When an O atom (bonded to 1 In, 1 Ga and 1 Zn; 2.84 Å from the defect) at interstitial H (charge -1; as H on metal; nearest metals In at 1.8 Å, In at 2.0 Å, Ga at 2.7 Å, Zn at 2.7 Å and Zn at 3.0 Å) in InGaZnO4 (amorphous) is calculated with HSE06 on r²SCAN geometries (remark: such values missed their lab check; a learned potential made the glass; usually not the lowest form at this charge; includes a lasting rearrangement of the glass), the ¹⁷O C_Q is 4.91 MHz.